Calculated properties

According to hybrid DFT (HSE06), rhombohedral magnesium beryllium cadmium arsenide MgBe4CdAs4 [R-3m, #166] has a total magnetic moment per atom of 0.00 Bohr magnetons per atom. According to DFT-PBE, orthorhombic gersdorffite (nickel arsenic sulfide) has a total magnetic moment per atom of 0.00 Bohr magnetons per atom. At the r²SCAN+rVV10 level, triclinic RbAsCl4 [P-1, #2] shows a total magnetic moment per atom of 0.00 Bohr magnetons per atom. According to DFT (r2SCAN), BaFe2Se2S2 [C2/m] has a total magnetic moment per atom of 0.00 Bohr magnetons per atom. At the DFT (r2SCAN) level, monoclinic lutetium yttrium tantalum oxide LuYTa2O8 [C2, #5] shows a total magnetic moment per atom of 0.00 Bohr magnetons per atom. At the DFT-PBE level, monoclinic CoSi3P3 [Cm, #8] shows a total magnetic moment per atom of 0.00 Bohr magnetons per atom. At the DFT (r2SCAN) level, monoclinic potassium aurate [C2/c, #15] shows a total magnetic moment per atom of 0.00 Bohr magnetons per atom. According to DFT-PBE, Y3Ir4Ga4 [Immm] has a total magnetic moment per atom of 0.00 Bohr magnetons per atom.